Simulation summary

Crystal, Functional, Mean atomic volume [Å3/atom]
zinc-blende tin carbide, DFT-PBEsol, 15.9